Calculations on ordered LiCl0.5I0.5 [I-42d] ((001) plane strained biaxially by +1.5%) with GGA-PBEsol yield a volume of 25.6 Å³/atom.

With PET-OMAD-S (machine-learned potential), we obtain for Mo3NbN4 [I4/mmm] a volume of 10.1 Å³/atom.

With AM05, we obtain for BaZnGa [P63/mmc] a volume of 27.8 Å³/atom.

With optPBE-vdW, we obtain for PdGeS4 [P2/m] (at a pressure of 4 GPa) a volume of 18.6 Å³/atom.

Calculations on CaPdH6 [R-3m] with GGA-PBEsol yield a volume of 8.8 Å³/atom.

Calculations on In3AlBi4 [R3m] with PET-OMAD-S (machine-learned potential) (remark: without LO-TO splitting) yield a highest zone-center phonon of 267 cm-1.

As measured, VSi2 (P6222) has a formation enthalpy of -125.52 kJ/mol (298 K). With SevenNet-l3i5 (machine-learned potential), we obtain for VSi2 [Fm-3m] a formation energy of 0.01 eV/atom.

Calculations on Ti5HfSb2 [P-4m2] with HSE06 yield a calculated band gap of 0.00 eV.

Calculations on Au2AgCuIn2 [C2] with r²SCAN yield a volume of 18.4 Å³/atom.

With PET-OMat-S (machine-learned potential), we obtain for SrYAu2Zn2 [P-3m1] a volume of 23.4 Å³/atom.

Calculations on AgAuCdSiS4 [I-4] with PET-OMat-S (machine-learned potential) yield a volume of 22.6 Å³/atom.

With LDA, we obtain for HfS2 [Fd-3m] (remark: doubtful: it includes the strain energy of another functional's geometry) a formation energy of -1.76 eV/atom.

Calculations on Cd2Mg5Se7 [R3m] with MACE-MPA-0+D3(BJ) (machine-learned potential) yield a formation energy of -1.05 eV/atom.

With PET-OMat-S (machine-learned potential), we obtain for WTi5 [C2/m] a volume of 16.9 Å³/atom.

Calculations on Na3In3SeS5 [P31m] (at a pressure of 1.5 GPa) with HSE06 yield a calculated band gap of 2.88 eV.

Calculations on Mg3Ag2In [P4/mmm] with SG4 yield a volume of 19.2 Å³/atom.